Computed values

formula; symmetry; functional; bulk over shear modulus; longitudinal sound speed [km/s]; transverse sound speed [km/s]; mean sound speed [km/s]; Debye temperature [K]; minimum lattice thermal conductivity [W/(m K)]
BiK3P2S8; P212121; r²SCAN+rVV10; 2.04; 3.30; 1.80; 2.00; 202; 0.44